Computed values

At the DD-PBE0 on HSE06 geometries level, an Y atom occupying an Al lattice site neighboring an Al vacancy (Y_Al–V_Al) in alpha-Al2O3 (charge 0, spin 1/2, about C1 symmetry, nucleus: Al with 6 O at 1.86 to 1.94 Å, 1.89 Å from the atom with the most spin) (remark: a lower, rearranged state exists; the isotropic part lacks core polarization) shows an a_iso(²⁷Al) of -19.6 MHz and an axial part b of the aluminum-27 hyperfine interaction (A∥ = A_iso + 2b) of 1.15 MHz.

According to DD-PBE0 on HSE06 geometries, a Li atom occupying an Al lattice site neighboring a N vacancy (Li_Al–V_N) in aluminum nitride (AlN) (charge 0, spin 1/2, about Cs symmetry, nucleus: Al with 4 N at 1.88 to 1.91 Å, 3.0 Å from the atom with the most spin, mean of 2 alike) (remark: the isotropic part lacks core polarization) has an a_iso(²⁷Al) of 6.67 MHz and an axial part b of the aluminum-27 hyperfine interaction (A∥ = A_iso + 2b) of 0.49 MHz.